Calculated properties

## diffusion of the pair of substitutional As and a vacancy on Si sites along the Σ3 (111)[1-10] symmetric tilt grain boundary in diamond-cubic Si, q = 0
GGA-PBEsol results
remark: not checked against measurements
migration activation energy Ea,m parallel to [1-10]: 0.76 eV
migration activation energy Ea,m parallel to [11-2]: 0.76 eV
lowest activation energy for migration along the boundary minus that in the bulk: -0.21 eV
migration barrier in the easiest direction minus the bulk's, plus the segregation energy: -0.34 eV

## indium monophosphide (InP), substitutional Si on the In site paired with substitutional O on the P site, charge +2, Cs symmetry, local vibrational mode: the highest of 7 found about its light atoms, mainly a stretch of Si-O
PBEsol at r2SCAN's lattice results
remark: the defect has a further local mode, which wasn't calculated
ω_harm (64-site cell, 1 k-point): 849 1/cm